Simulation summary

With PBEsol ΔSCF on r²SCAN+rVV10 geometries, we obtain for a surface Ti atom (bonded to 5 N, and to C of the adsorbate; 0.1 Å below the adsorbate-free surface's top heavy atom) beside the adsorbed product of the step W(CO)6 → W(CO)5* + CO* on bare TiN(100) surface (areal coverage of 0.86 per square nanometer) (remark: its lab check passed, but had no case like this; the program warned about the relaxation's electronic state; the product may have lower forms) a XPS chemical shift of Ti 2p3/2 from the substrate component of -0.09 eV.